{"compound": "CdTe", "space_group": "F-43m", "system": "in hydrostatic tension", "method": "HSE06 on r2SCAN geometries", "remark": "not checked against measurements; in r2SCAN an instability sets in before the peak", "σ_ideal in hydrostatic tension (est. at r2SCAN ε_peak) [GPa]": 6.24}